| Crystal | System | Method | Remark | Binding energy Eb of the oxygen 1s level with respect to the vacuum level of the surface without adsorbates (calibrated to one measured line) [eV] | O 1s binding energy shift relative to the substrate peak [eV] |
|---|---|---|---|---|---|
| hydroxyl-covered monoclinic HfO₂(-111) with OH densities of 2.3 nm⁻² (terminal) and 2.3 nm⁻² (bridging) | surface O atom (bonded to H and Hf, and to Si of the adsorbate; donating an H bond to Br; 0.1 Å above the adsorbate-free surface's top heavy atom) beside reacted SiBr4 (split into Br3Si (on Hf and O) and Br (on Hf)), coverage 0.76 per nm² | PBEsol ΔSCF on r2SCAN+rVV10 geometries | its lab check passed, but had no case like this; other products may be lower | 537.60 | 2.25 |
| (-111)-oriented monoclinic ZrO₂ with a hydroxylated surface holding 2.3 terminal OH, 2.3 bridged OH and 2.3 H₂O per square nanometre | surface O atom (bonded to 3 Zr, and to Hf of the adsorbate; 1.7 Å below the adsorbate-free surface's top heavy atom) beside the adsorbed product of the step O-H* + Hf(NEtMe)4 → O-Hf(NEtMe)3* + HNEtMe, coverage 0.75 per nm² | HSE06 ΔSCF on r2SCAN+rVV10 geometries | its lab check passed, but had no case like this; the product may have lower forms | 534.53 | 0.03 |